{"formula": "SrInAlF6", "sg": "P312", "xc": "MS2", "remark": "doubtful: it includes the strain energy of another functional's geometry", "ΔEf [eV per atom]": -3.2}
{"formula": "Ta2Cu2C", "sg": "R-3m, rhombohedral", "xc": "DFT (PBEsol)", "ΔEf [eV per atom]": -0.2}
{"formula": "MgCd2SSe2", "sg": "Imm2, orthorhombic", "xc": "DFT (PBEsol)", "ΔEf [eV per atom]": -0.8}
{"formula": "Zr2TiAg3", "sg": "P4/mmm, tetragonal", "xc": "SevenNet-l3i5 (machine-learned potential)", "ΔEf [eV per atom]": 0.0}
{"formula": "H5AsCl2", "sg": "Imm2, orthorhombic", "xc": "vdW-DF2", "ΔEf [eV per atom]": -0.2}
{"formula": "SrMgZnSb2", "sg": "Cmc21, orthorhombic", "xc": "r2SCAN meta-GGA", "ΔEf [eV per atom]": -0.7}
{"formula": "SiZr3O8", "sg": "P-4m2, tetragonal", "xc": "DFT (PBEsol)", "ΔEf [eV per atom]": -3.1}
{"formula": "TaVAl6", "sg": "Cmmm, orthorhombic", "xc": "PET-OMAD-S (machine-learned potential)", "ΔEf [eV per atom]": -0.3}